DFT results

[r2SCAN] Li2Ga2SO3 in Pc (remark: doubtful: it includes the strain energy of another functional's geometry): excess enthalpy over a mechanical mixture of Pna21 LiGaO2 and Pna21 LiGaS2 = 63.86 meV atom⁻¹